crystal, space group, case, method, remark, result, experiment
FeRhPt, "I4mm, No. 107", -, WC, not the ground state, density of states N(E) averaged over approximately E_F ± 0.2 eV 1.325 states/eV per atom; mean Fermi speed 3.408 10⁵ m/s; spin polarization near E_F 26.58 %; highest spin moment of any atom 2.552 μB, -
Mo3WO12, "Cm, No. 8", "+3% biaxial strain parallel to (001), zero out-of-plane strain", r²SCAN+rVV10, -, strain-induced change in total energy 18.01 meV per atom; average in-plane stress (tensile positive) 7.407 GPa, -
calcium pyroarsenate, "P-1, No. 2", -, MACE-MPA-0 (machine-learned potential), -, E_f -2.23 eV atom⁻¹, -
Co5Pd2Ni, R3m, -, WC, -, net spin moment 1.22 μ_B/atom, -
C14H9I, "Pnma, No. 62", at p = 1.5 GPa, HSE06+D3(BJ), doubtful, electron effective mass 1.32 mₑ, -
CaTiBr5, C2/c, -, HSE06, -, net spin moment 0.14 μ_B/atom, -
Ba2CrNbO6, "Fm-3m, No. 225", uniaxial [111] strain of -0.8%, r²SCAN+rVV10, not the ground state, calculated bandgap energy 1.60 eV, -
AuCu2GaS4, "I-42m, No. 121", biaxially strained by +1% in the (001) plane, PBEsol, -, optical reflectivity at a wavelength of 589 nm 5.131 %; refractive index at a wavelength of 589 nm 1.526; extinction coefficient at 589 nm 0.232; refractive index at a wavelength of 193 nm 2.173; extinction coefficient at 193 nm 1.439, -
Ag7Ni2Sn3, "P3m1, No. 156", -, PET-OMat-S (machine-learned potential), -, cell volume per atom 18.8 Å³ per atom, -
Fe5MnPt6, "Immm, No. 71", -, PBEsol, not the ground state, cell volume per atom 13.5 Å³ per atom, -
Fe4CoPt3, "P4/mmm, No. 123", -, PBEsol, -, E_f -0.14 eV atom⁻¹, -
PtN2O2, "R-3m, No. 166", -, HSE06+D3(BJ), -, photon energy at which the absorption coefficient reaches 10 μm⁻¹ 3.913 eV; optical reflectivity at a wavelength of 589 nm 14.47 %; refractive index at a wavelength of 589 nm 2.228; extinction coefficient at 589 nm 0.000; refractive index at a wavelength of 193 nm 1.651; extinction coefficient at 193 nm 1.573, -
MoRh3Pt4, I4/mmm, -, PBEsol, -, E_f -0.16 eV atom⁻¹, -
Ta3Nb2Al6, "Cmmm, No. 65", -, PET-OMAD-S (machine-learned potential), without LO-TO splitting, highest Γ-point phonon frequency 442 cm^-1, -
SrCaPt6In4, "P6/mmm, No. 191", -, PET-MAD-S 1.6 (machine-learned potential), -, E_f -0.71 eV atom⁻¹, -
CCl3F3Sn, "C2/m, No. 12", -, LDA, -, hole conductivity effective mass (directional harmonic mean) 2.490 mₑ, -
MgZrIrCo, "P42/mmc, No. 131", -, PBEsol, -, density of states N(E) averaged over approximately E_F ± 0.4 eV 0.386 states/eV per atom, -
Cu2Co3In3, "P-62m, No. 189", -, optPBE-vdW, -, density of states N(E) averaged over approximately E_F ± 0.2 eV 1.166 states/eV per atom; spin polarization near E_F -60.85 %; highest spin moment of any atom 1.192 μB, -
DyHO2, "P21/m, No. 11", -, HISS, -, highest spin moment of any atom 4.928 μB, "ordered moment = 9.4 μB (monoclinic, for Dy, 4.2 K)"
RbKCu4Cl4I2, "Pm, No. 6", "+4.5% biaxial strain parallel to (100), zero out-of-plane strain", optB88-vdW, -, calculated bandgap energy 2.10 eV, -
Cr2HfTaC2N2, "C2/m, No. 12", -, SevenNet-0 (machine-learned potential), without LO-TO splitting, highest Γ-point phonon frequency 590 cm^-1, -
MnVRh2, "P4/mmm, No. 123", -, LDA, not the ground state, density of states N(E) averaged over approximately E_F ± 0.4 eV 1.321 states/eV per atom; spin polarization near E_F 9.06 %; highest spin moment of any atom 2.004 μB, -
phosphoric acid, "Cm, No. 8", -, DD-RSH-CAM, -, calculated bandgap energy 11.08 eV, -
ZrTa2SiC4, P3m1, -, HSE06, without LO-TO splitting, highest Γ-point phonon frequency 721 cm^-1, -